When an In atom (neighbours O at 2.05, 2.07, 2.10 and 2.20 Å; nearest metal Ga at 2.98 Å; 2.12 Å from the defect) at an O vacancy (charge +1; the missing O was bonded to 2 In, 1 Ga and 1 Zn; nearest metals Ga at 1.6 Å, Zn at 2.0 Å, In at 2.1 Å, In at 2.5 Å and Zn at 3.3 Å) in non-crystalline InGaZnO4 formed by cooling at 3 kelvin per picosecond is calculated with r2SCAN (remark: not checked against measurements; a learned potential made the glass; this method's Ga and In couplings were 30 to 70% too small in two measured radicals; the isotropic part lacks core polarization; this form is never the stable one in HSE06), the ¹¹⁵In isotropic hyperfine coupling constant is 375 MHz, the ¹¹⁵In hyperfine coupling tensor principal component (smallest in magnitude) is 340 MHz, the A_mid(¹¹⁵In) (hyperfine principal value of intermediate magnitude) is 346 MHz and the principal value of A(¹¹⁵In) with the largest magnitude is 440 MHz.